DFT results

At the TPSSh level, BaSrAl4S8 (C222) (-1% biaxial strain in the (100) plane) shows a calculated band gap of 4.78 eV.
At the HSE06 level, Zr2Pb (I4/mcm) shows a calculated band gap of 0.00 eV.
According to r2SCAN, BaCoC$_2$O$_6$ (R$\bar{3}$m) (NM calculation) (remark: doubtful: the cells may be in different spin or electronic states, so their differences needn't come from the stated change) has a calculated band gap of 0.00 eV.
According to mBJ, tetragonal calcium titanium trioxide (shear strain of +1.5% between the [100] and [001] directions) has a calculated band gap of 3.32 eV. When unstrained CaTiO3 (orthorhombic, Pnma) is measured, the band gap is 3.6 eV.
At the HSE06 level, Na$_2$FeSnS$_4$ (Fmm2) shows a calculated band gap of 2.08 eV. Measurements on NaSn0.5Fe0.5S2 (alloy, trigonal, R-3m) find a band gap of 1.5 eV (powder).
According to TASK, MgCu$_2$SiSSe$_3$ (P1) (P1-type order, 67% pairs of dissimilar atoms) has a calculated band gap of 2.25 eV.
At the HSE06 level, Mg$_2$Cd$_8$S$_6$TeSe$_3$ (Pm) (4 GPa) shows a calculated band gap of 1.87 eV.
According to HSE06+D3(BJ), C$_{14}$H$_{14}$N$_4$O$_6$ (P$\bar{1}$) (uniaxial [100] strain of +1.5%) has a calculated band gap of 3.54 eV.
According to MVS, K$_3$NaNb$_4$O$_{12}$ (Im$\bar{3}$m) (-1.2% (111) biaxial strain) has a calculated band gap of 2.09 eV.
At the HSE06 level, SrCaRu$_2$O$_6$ (C2/m) shows a calculated band gap of 0.00 eV.
According to HISS, C$_5$H$_4$N$_2$O$_3$S$_2$ (P$\bar{1}$) (2 GPa) has a calculated band gap of 3.35 eV.
According to rev-vdW-DF2, Hf$_4$TiSe$_5$Te$_5$ (P3m1) (uniaxial [1$\bar{1}$00] strain of -1.5%) has a calculated band gap of 0.00 eV.
At the MGGAC level, Mg3HgZn4Te8 (P3m1) shows a calculated band gap of 1.88 eV.
According to PBEsol, Ir$_3$Ni$_3$Ge$_2$Si$_2$ (Cm) has a calculated band gap of 0.00 eV.
According to PBEsol+DMFT, V$_4$TaC$_5$ (I4/m) has a calculated band gap of 0.00 eV.
According to PBEsol, KPH (P1) (-3% uniaxial strain along [100]) has a calculated band gap of 1.64 eV.
At the PBEsol level, Gd4PtHg2Ga (Pmmm) shows a calculated band gap of 0.00 eV.
According to HSE06, Zn$_7$HgSe$_7$Te (P3m1) (uniaxial [0001] strain of +2%) has a calculated band gap of 0.94 eV.
At the B1WC level, Ba3SrGe2O6 (P-3m1) (+1% biaxial strain in the (10-10) plane) shows a calculated band gap of 3.14 eV.
According to rVV10, C$_6$H$_8$N$_2$O$_4$S (P2$_1$/m) has a calculated band gap of 3.42 eV.
At the PBEsol level, V$_2$Cr$_2$Al$_5$ (Immm) (-1% (001) biaxial strain) shows a calculated band gap of 0.00 eV.
At the PBEsol+DMFT level, BaVS3 (Pm-3m) shows a calculated band gap of 0.00 eV.
According to M06-2X, Ag$_2$SiS$_3$ (P2$_1$/c) has a calculated band gap of 5.32 eV.
At the HSE06+D3(BJ) level, S$_2$As$_2$O$_9$ (P2$_1$/c) (1.5 GPa) shows a calculated band gap of 6.02 eV.
According to r2SCAN, Pb3Be4S3Te4 (R3m) (on the lattice of Hg3Be4S3Te4) has a calculated band gap of 0.00 eV.
According to WC, La$_4$Se$_3$ (R$\bar{3}$m) has a calculated band gap of 0.00 eV.
At the HSE06 level, RbBrCl$_2$ (R$\bar{3}$m) shows a calculated band gap of 3.77 eV.
According to HSE06, GaVSe$_4$ (P$\bar{1}$) has a calculated band gap of 0.00 eV.
At the PBEsol level, Hg$_5$PbS$_3$Se$_3$ (P3m1) shows a calculated band gap of 0.00 eV.
At the HSE03 level, Y$_3$In$_2$N$_5$ (Immm) shows a calculated band gap of 1.58 eV.
According to DD-r2SCANH, C$_8$H$_2$Cl$_4$O$_4$ (C2/m) (4.5 GPa) has a calculated band gap of 5.50 eV.
According to M06-SX, Ta$_7$Ir (Pm$\bar{3}$) has a calculated band gap of 0.00 eV.